Within r2SCANh, La2Bi4O9 (C2, monoclinic) is found to have a net magnetic moment μ of 0.00 μ_B/atom.
Within r2SCAN, the (0001) KTaS2 surface (P63/mmc, hexagonal) (remark: may be polar) is found to have a surface energy of 1.10 J/m^2.
MgIn2P12N22 (Pm, monoclinic) was studied in HSE06, where its volume equals 10.8 Å3/atom.
MgSc2O4 (Fd-3m, cubic) was studied in an optimally tuned hybrid, where its theoretical electronic band gap equals 6.80 eV.
Within r2SCAN with the coupling to phonons, Nb4C3Br2 (P-3m1) (spin-orbit: if heavy) is found to have a r2SCAN electronic specific heat coefficient γ, including any spin-orbit correction of 11.57 mJ/(mol K²).
Within HSE06, CsSn3Sb3 (Pnma, orthorhombic) is found to have a net magnetic moment μ of 0.00 μ_B/atom.
Within DD-r2SCANH with spin-orbit coupling, KLaP2Se6 (P21/c, monoclinic) is found to have a theoretical electronic band gap of 3.37 eV.
Within r2SCAN, YAsO3 (P21/c, monoclinic) is found to have a bulk modulus B_0 of 110 GPa.